First-principles data

Q: What does r2SCAN+rVV10 give for KNbI3Br3 (R3m)?
A: The enthalpy of formation is -0.98 eV atom⁻¹.

Task: estimate the r2SCAN+D4 result for ordered Ge0.5Si0.5F4 (P-43m).
Answer: volume per atom 15.1 Å^3/atom

Q: What does HSE06 give for HgMnS2 (R3m)?
A: The theoretical Eg is 1.63 eV.

Task: estimate the HSE06 result for AgTaS3 (Cmcm).
Answer: enthalpy of formation -0.79 eV atom⁻¹

Q: What does PBE against the same mixture give for MgTi2Rh5Pd4 (Pmm2) (compare: mixture)?
A: The ΔE_PBE vs. competing-phase mixture is 27 meV atom⁻¹.

Q: What does r²SCAN give for Li6Mn2O5 (C2)?
A: The theoretical Eg (direct) is 2.87 eV.

Q: What does r2SCAN+rVV10 give for Pb2Be(BO3)2 (C2)?
A: The volume per atom is 13.6 Å^3/atom.

Task: estimate the PBE result for Bi2SnO2F4 (Cmcm).
Answer: volume per atom 17.0 Å^3/atom